crystal	space group	method	remark	direct absorption onset at α = 1 μm⁻¹ [eV]	computed absorption onset relative to the band gap [eV]	direct absorption onset at α = 10 μm⁻¹ [eV]	optical absorption coefficient for vertical transitions at a wavelength of 589 nm [per μm]	η_max of an ideal 0.5 μm thick solar cell (direct transitions only) [%]
LiAgTiF6	P-31c	r2SCAN shifted to the HSE06 gap	-	4.20	0.05	4.27	0.00	0.0
KAsBr4	C2/c	r2SCAN+rVV10 shifted to the HSE06 gap	-	3.56	0.01	3.73	0.00	1.0
ZnSnF4	C2/c	r2SCAN shifted to the HSE06 gap	-	4.51	0.33	5.19	0.00	0.0
Ca2Tc3O8	C2/m	r2SCAN shifted to the HSE06 gap	-	3.16	0.05	3.21	0.00	3.0
Rb2KAs2Cl9	P321	r2SCAN+rVV10 shifted to the HSE06 gap	-	3.15	0.03	3.45	0.00	3.0
CsSb4O6Cl	P6/mmm	r2SCAN+rVV10 shifted to the HSE06 gap	-	4.27	0.34	4.33	0.00	0.0
NpO3	I4/mcm	r2SCAN shifted to the HSE06 gap	-	4.34	0.98	4.42	0.00	0.0
C9H17NO2	P-1	r2SCAN+rVV10 shifted to the HSE06 gap	-	6.93	0.27	7.30	0.00	0.0
huntite-type ErFe3(BO3)4	R32	r2SCAN+U shifted to the HSE06 gap	4f levels left out	3.91	0.11	4.12	0.00	0.1
NaSr3Br7	Cmcm	r2SCAN+rVV10 shifted to the HSE06 gap	-	5.24	0.26	6.46	0.00	0.0
LaAlGeO5	C2/c	r2SCAN shifted to the HSE06 gap	-	5.78	0.29	6.40	0.00	0.0
RbCrP2Se3S4	C2	r2SCAN+rVV10 shifted to the HSE06 gap	-	2.90	0.01	3.23	0.00	5.7